DFT results

Task: estimate the transition-state theory on rev-vdW-DF2//r2SCAN+rVV10 result for tetrakis(dimethylamido)hafnium adsorbed on a full inhibitor layer of butylamine (bound by BuNH2 → C4H10N* + ½ H2; 6.1 per nm²), less one molecule per cell, on clean W(110) surface (lateral cell area 1.48 nm², under 10 Pa of gas) (remark: not checked against measurements; with estimated vibrations).
Answer: log10 θ_mol,eq (fractional, non-reactive) at 250 °C -11.1

Q: What does harmonic transition-state theory on optB88-vdW//rev-vdW-DF2 give for the reaction H2* → 2 H* on Ni/Si-terminated NiSi(111) precovered with 2.6 Si per nm² (periodic surface cell of 1.16 square nanometres) (remark: the same calculation in rev-vdW-DF2 missed its lab check on clean surfaces' barriers)?
A: The log10 of the forward rate coefficient in s⁻¹ at 200 °C is 4.0, the log10 of the forward rate coefficient in s⁻¹ at 300 °C is 4.9, the log10 of the forward rate coefficient in s⁻¹ at 400 °C is 5.4, the log10 kb (s⁻¹ per site, unit coverages) at 300 °C is 3.3 and the log10 of the reaction probability per incident gas molecule at 300 °C is -6.0.

Task: estimate the PBE0-D3(BJ)/SMD//B3LYP-D4 result for Si–O bond cleavage in the silicon cluster model SiH2(SiH3)-OH by H3PO4 in aqueous solution (associative attack at 1 molar etchant, with 3 more water molecules included explicitly) (remark: this method missed its lab check).
Answer: ΔG‡ at 25 °C (maximum rise in G from the reactants or any prior minimum) 50.3 kJ/mol and decadic logarithm of the Eyring–Polanyi rate per bond in s⁻¹ at 25 °C with etchant at 1 mol dm⁻³ 4.0

Task: estimate the r²SCAN result for polar o-ZrO2 co-doped with cation-site La (3.12%) and anion-site Cl (1.56%) (fully relaxed, one Zr31LaO63Cl special quasirandom structure (SQS), single-domain, x_1 along the long axis and x_3 along P, with P referenced to fluorite) (remark: not checked against measurements).
Answer: elastic stiffness C11 325 GPa, elastic stiffness C22 362 GPa, elastic stiffness C33 360 GPa, elastic stiffness C23 120 GPa, elastic stiffness C13 91 GPa and elastic stiffness C12 126 GPa

Task: estimate the r2SCAN+rVV10 on r2SCAN geometries result for an interstitial Ca atom in normal-density a-SiO2 generated by bond switching (energetically preferred site of each cell, arithmetic mean over cells) (remark: not checked against measurements; the glass is a bond-switching model).
Answer: transition level (2+/0) above Ev 3.83 eV

Task: estimate the r2SCAN+rVV10 result for H2S precursor or reactant on an unpassivated monoclinic ZrO2(001) surface (molecular adsorbate, areal density 0.93 nm⁻²) (remark: the surface is metastable, as it has a lower form; at best metastable, as a reacted form is lower in r2SCAN+rVV10).
Answer: E_def(surface) 0.14 eV, deformation energy of the adsorbate 0.02 eV, interaction energy between the deformed adsorbate and the deformed surface -1.15 eV, nonlocal dispersion component of E_ads -0.19 eV, ΔE_ZPE on adsorption 0.08 eV and maximum harmonic frequency of the adsorbate 2601 cm⁻¹

Task: estimate the HSE06 (partly with r2SCAN force constants) + T-matrix and Boltzmann transport result for Mn_Ga in wurtzite gallium nitride (defect density 1e20 cm-3, -1 charge state, 5 unpaired spins, electron-phonon scattering not included) (remark: the same calculation in r2SCAN missed its lab check on dopants that give free carriers; the defect's scattering is probably a little low; leaves out scattering by the defect's spin or reorientation).
Answer: mode-averaged phonon-defect scattering rate at ν = 1 THz 0.037 ns⁻¹, mode-averaged phonon-defect scattering rate at ν = 1.5 THz 0.18 ns⁻¹, mode-averaged phonon-defect scattering rate at ν = 2 THz 0.57 ns⁻¹, mode-averaged phonon-defect scattering rate at ν = 3 THz 3.1 ns⁻¹, mode-averaged phonon-defect scattering rate at ν = 4 THz 17 ns⁻¹ and mode-averaged phonon-defect scattering rate at ν = 6 THz 22 ns⁻¹

Q: What does PBEsol on rescaled r2SCAN geometries give for Cl_i in AlOs (No. 221) (in equilibrium with Cl2 at 1 bar, compound phases excluded) (remark: not checked against measurements)?
A: The common logarithm of the equilibrium Cl-to-host atom ratio in solid solution at 100 °C is -81.6, the common logarithm of the equilibrium Cl-to-host atom ratio in solid solution at 400 °C is -47.4 and the common logarithm of the equilibrium Cl-to-host atom ratio in solid solution at 800 °C is -31.5.

Q: What does RPBE ΔSCF on r2SCAN+rVV10 geometries give for a C atom (bonded to 2 H, C and I) of gaseous iodoethane (EtI) (in the isolated-molecule limit)?
A: The EB(C 1s) (E_vac = 0, calibrated to one experimental line) is 291.51 eV and the XPS chemical shift of C 1s vs. C bonded to 4 H in CH4(g) is 0.67 eV.

Task: estimate the rev-vdW-DF2//r2SCAN+rVV10 result for the reaction Mo(CO)6 → Mo(CO)5* + CO at a full inhibitor layer of iodoethane (bound by EtI + H* → C2H5* + HI; 4.5 per nm²), less one molecule per cell, on amorphous Al2O3 with 7.2 OH per 100 Å² of surface (1.11 nm² periodic slab model) (remark: not checked against measurements; an unconfirmed saddle; one patch of a glass that a learned potential made; the slab has a lower form).
Answer: transition-state energy relative to the separated reactants 0.94 eV and activation barrier relative to the adsorbed state 1.40 eV

Q: What does ωB97M-V//r2SCAN+rVV10 give for atomic F adsorbed on α-cristobalite SiO2(101) with 4.9 Cl per nm² (coverage 0.61 per nm², reacted: on 1 Si, Cl came loose from the slab, and in the surface 1 Si-Cl bond opened) (remark: not checked against measurements; other products may be lower)?
A: The reaction energy for chemisorption from the gas, with reaction at the surface (negative = exothermic) is -2.17 eV.

Task: estimate the harmonic transition-state theory on optB88-vdW//rev-vdW-DF2 result for Mo(CO)5(ads) → Mo(CO)4(ads) + CO(ads) on Mo3Si(110) with Si termination (remark: the same calculation in rev-vdW-DF2 missed its lab check on barriers; a bond is so stretched that an adsorbate may be little more than its pieces; the saddle is mainly another motion than the bond's breaking).
Answer: log10 of the forward rate coefficient in s⁻¹ at 200 °C 10.5, log10 of the forward rate coefficient in s⁻¹ at 300 °C 10.9 and log10 of the forward rate coefficient in s⁻¹ at 400 °C 11.2

Task: estimate the GGA-PBEsol result for Y-doped rutile TiO2 with 2 Y replacing Ti and 1 O vacancy per 8 formula units (lowest-energy config. found, (110) film, -2% biaxial strain, SG Cm, ideal rutile axes a ≤ b, single-domain, 0 K, const. strain) (remark: the same calculation in r2SCAN+rVV10 missed its lab check; for one orientation of the dopants; the cell is polar, so this may be a frozen ferroelectric's response; its symmetry isn't settled; undoped rutile TiO2 comes out much too soft).
Answer: lower bound on the mean static permittivity 31, out-of-plane static dielectric constant 16.1, total (electronic + ionic) dielectric constant along a 30.6, static relative permittivity along the b axis 23.0 and lower bound on the static permittivity along c 42.0

Task: estimate the r2SCAN-D4//ωB97X-D3(BJ) result for gaseous MoO2F⁻ (singlet, anion of: fluorodioxomolybdenum).
Answer: singlet–triplet electronic energy gap (ET − ES) 0.13 eV

Q: What does scalar-relativistic Hartree-Fock give for the Co–Xe pair (neutral atoms, isolated) (lowest electronic state found, head-on collision, vs. center-of-mass energy) (remark: not checked against measurements)?
A: The classical turning point at 3000 eV is 0.4515 angstrom.

Task: estimate the CCSD(T)//ωB97X-D3(BJ) result for the gas-phase reaction CH3C(O)OH + cyclo[CH2SiH2CH2SiH2] → CH3SiH2CH2SiH2OC(CH3)O (second reactant: a molecular model of a carbosilane ring of two Si; surface modeled: a low-k organosilicate) (remark: not checked against measurements).
Answer: molar reaction enthalpy ΔrH at T = 298 K -176.3 kJ/mol

Task: estimate the ωB97M-V//ωB97X-D3(BJ) result for gaseous CH3CH2CH2CH2S (remark: not checked against measurements).
Answer: EA (adiabatic) 1.93 eV

Task: estimate the HSE06 + transition-state theory with a kT/h prefactor result for a germanium dangling bond with two Si back-bonds and one Ge back-bond near the SiO2/Si0.5Ge0.5(001) interface, Si0.5Ge0.5 relaxed (0.5 Å into the Si0.5Ge0.5 from interface 2, total charge 0, reaction: Ge• + H2 → Ge-H + H) (remark: one path at one site in one model; the released atom ends up bonded, not free; the reactants have a lower arrangement; this method missed its lab check).
Answer: log10(kf/s⁻¹) with zero-point energy correction at 125 °C 9.9 and log10(kf/s⁻¹) with zero-point energy correction at 400 °C 11.4

Task: estimate the r2SCAN+rVV10 result for the reaction Hf(NMe2)4 → Hf(NMe2)3* + NMe2* (dissociative adsorption) on bare bixbyite In2O3(111) (1.78 nm² simulation cell) (remark: charge probably enters the slab's conduction band, so it's sensitive to the k-mesh and method).
Answer: zero-point energy correction to the reaction energy from the separated reactants to the product -0.02 eV

Task: estimate the PBEsol on r2SCAN geometries result for Cu migration by the vacancy mechanism in ZrN (Fm-3m) (on Zr's site, paired with a vacancy of Zr) (remark: the same calculation in r2SCAN missed its lab check).
Answer: Q at fixed vacancy concentration 2.93 eV

Q: What does r2SCAN-D4//ωB97X-D3(BJ) give for the gas-phase DEA pathway of CH3OO with O2⁻ as the ionic fragment and CH3 as the neutral fragment (parent molecule: methylperoxyl radical) (remark: not checked against measurements)?
A: The thermochemical threshold at 0 K is 0.84 eV.

Task: estimate the r²SCAN result for Cr on Si's site in 4H-SiC (P63mc) (on the 2b site with 4 C neighbours at a mean 1.89 Å).
Answer: no. of unpaired electrons for defect charge +2 0.0, no. of unpaired electrons for defect charge +1 1, no. of unpaired electrons for defect charge 0 2, no. of unpaired electrons for defect charge -1 3, m_loc(Cr), q = +1, PAW-sphere projection 1.13 Bohr magnetons and m_loc(Cr), q = 0, PAW-sphere projection 1.89 Bohr magnetons

Q: What does rev-vdW-DF2//r2SCAN+rVV10 give for AlCl3 adsorbed on bare anatase TiO2(001) (coverage 0.78 per nm², intact) (remark: not checked against measurements; partly dissociated, with a bond stretched by over 18%; the real surface's reconstruction is left out; counts from the monomer, though the vapour can be largely dimers; a bond of the surface opens)?
A: The adsorption energy, negative when adsorption is favourable is -3.96 eV.

Task: estimate the r2SCAN+rVV10 result for H-passivated Si(110) slab, one H per top Si atom, with 6.4 H per square nanometre adsorbed on it (in-plane supercell area: 1.25 nm2) (remark: a rebuilt layer, which a real surface needn't reach; from a provisional projection).
Answer: average H–Si ICOHP of added H bonded to 1 Si -6.05 eV and ICOBI_avg (H–Si) for added H with 1 H–Si bonds 0.95